[GGA-PBEsol] LiAg₃I₄ (P4̄3m), Pd_Li defect, 1 in 4: maximum spin magnetic moment on a single atom = 0.438 μ_B
[GGA-PBE] A-site-ordered perovskite SrCu₃Sn₄O₁₂: maximum spin magnetic moment on a single atom = 0.608 μ_B
[GGA-PBEsol] NbFeCoSi (F4̄3m), (110) slab, 6.2 Å film (remark: doubtful): maximum spin magnetic moment on a single atom = 0.411 μ_B
[HSE] NiGaS₂Br₂ (Pmm2) (remark: doubtful): maximum spin magnetic moment on a single atom = 0.221 μ_B
[HSE] PbSnTe₂ (R3̄m), Te_Pb (q = 0) defect, 28-atom cell: maximum spin magnetic moment on a single atom = 0.000 μ_B
[vdW-DF-C09] Na₂CuF₄ (P2₁/c): maximum spin magnetic moment on a single atom = 0.667 μ_B
[GGA-PBE] V₂CoNiSi₂ (R3m): maximum spin magnetic moment on a single atom = 0.545 μ_B
[revPBE+D3(BJ)] CdTe (P3m1), Cd_Te (q = 0) defect, 36-atom cell: maximum spin magnetic moment on a single atom = 0.000 μ_B
[GGA-PBEsol] CsNiCl₃ (P6₃/mmc), (112̄0) slab, 7.1 Å film: maximum spin magnetic moment on a single atom = 1.434 μ_B
[GGA-PBE] rutile CrO2 (P42/mnm), (001) surface, 4.4 Å film (remark: doubtful): maximum spin magnetic moment on a single atom = 3.381 μ_B
[GGA-PBE] BaI₂ (P6̄2m), Se_I defect (4-fold site), 16.7% Se (remark: doubtful): maximum spin magnetic moment on a single atom = 0.249 μ_B
[optB88-vdW] B1 RbBr, V_Rb (q = 0) defect, 32-atom cell: maximum spin magnetic moment on a single atom = 0.116 μ_B